First-principles data

According to HSE06 hybrid DFT, the (110) surface of Cs2RbAsF6 (Fm-3m) (13.3 Å film) has an electron affinity of 1.00 eV. At the r2SCAN meta-GGA level, corundum-type Ti2O3(11-20) surface (7.6 Å film) shows an electron affinity of 3.72 eV. According to TASK, tetragonal AuAsO4(100) surface (I-4) (12.1 Å film) has an electron affinity of 5.96 eV. At the HSE06 hybrid DFT level, orthorhombic AlLu2LaO6(110) surface (Pmn21) (9.3 Å film) shows an electron affinity of 1.44 eV. At the GGA-PBEsol level, trigonal RuVBaO6(11-20) surface (P312) (5.1 Å film) (remark: not the ground state) shows an electron affinity of 4.85 eV. According to HSE06 hybrid DFT, the (010) surface of CaO2 (C2/c) (3.5 Å film) has an electron affinity of 1.65 eV. According to r2SCAN meta-GGA, the (100) surface of YAuO (P4/nmm) (5.7 Å film) has an electron affinity of 2.86 eV. According to r²SCAN+rVV10, trigonal RhLiRbF6(11-20) surface (P312) (5.3 Å film) has an electron affinity of 6.80 eV. At the HSE06 hybrid DFT level, monoclinic AlB5N6(100) surface (C2) (4.0 Å film) shows an electron affinity of 5.88 eV. At the r2SCAN meta-GGA level, monoclinic Al2Si2O7(010) surface (C2/m) (8.1 Å film) shows an electron affinity of 2.65 eV. According to r²SCAN+SOC, orthorhombic GaB2As2Sb(100) surface (Imm2) (3.5 Å film) has an electron affinity of 3.73 eV. According to HSE06 hybrid DFT, the (100) surface of LuCuAs2 (P4/nmm) (3.8 Å film) (remark: doubtful) has an electron affinity of 4.38 eV. At the optPBE-vdW level, monoclinic ZrRb2Cl4Br2(010) surface (C2/m) (3.6 Å film) shows an electron affinity of 3.59 eV. At the HSEsol level, rhombohedral AlYCO(11-20) surface (R-3m) (3.4 Å film) shows an electron affinity of 1.89 eV. At the PBEsol+D3(BJ) level, a sheet of LaBrI2 shows an electron affinity of 3.77 eV. According to GGA-PBEsol, tetragonal ZnMg2O3(001) surface (P4/nmm) (12.7 Å film) has an electron affinity of 3.54 eV. At the r2SCAN meta-GGA level, the (010) surface of Cd3SeTe2 (Cc) (13.5 Å film) shows an electron affinity of 4.08 eV. According to mBEEF, tetragonal GaIn2PSb2(100) surface (I-4m2) (10.9 Å film) has an electron affinity of 4.21 eV. According to TASK, a two-dimensional structure of monoclinic GaAgP2S6 (C2) (1 layer) has an electron affinity of 3.79 eV. According to HSE06+D3, a sheet of TiSn3S3Se5 (Pm) (2 layers) (remark: doubtful) has an electron affinity of 5.81 eV. According to HSE06 hybrid DFT, a two-dimensional structure of orthorhombic Pb2SBr2 (Cmcm) (2 layers) has an electron affinity of 3.04 eV. According to HSE06 hybrid DFT, orthorhombic TlKSe3(110) surface (Cmc21) (12.0 Å film) has an electron affinity of 3.48 eV. At the HSEsol level, rhombohedral Mg4SeTe3(11-20) surface (R3m) (6.7 Å film) shows an electron affinity of 3.13 eV. At the DFT-LDA level, the (010) surface of SrCO3 (P21/m) (5.1 Å film) shows an electron affinity of 2.51 eV. At the GGA-PBEsol level, tetragonal In2CuAgTe4(100) surface (I-42m) (6.3 Å film) shows an electron affinity of 4.49 eV. According to HSE06 hybrid DFT, orthorhombic VRbO3(010) surface (Pbcm) (22.6 Å film) has an electron affinity of 2.90 eV. At the GGA-PBEsol level, rhombohedral PbMgF6(11-20) surface (R-3) (5.3 Å film) shows an electron affinity of 6.74 eV. According to r²SCAN+D3(BJ), a two-dimensional structure of monoclinic PtSn3S8 (P2/m) (2 layers) has an electron affinity of 4.83 eV. According to HSE06 hybrid DFT, the (110) surface of MgZrNi2Bi2 (I-42d) (8.7 Å film) has an electron affinity of 3.68 eV. At the DFT-LDA level, orthorhombic Hg3STe2(010) surface (Cmc21) (3.8 Å film) shows an electron affinity of 4.51 eV. According to HISS, the (10-10) surface of BaPdO3 (P63mc) (4.9 Å film) has an electron affinity of 1.42 eV. According to GGA-PBEsol, a sheet of LaFI2 has an electron affinity of 3.80 eV.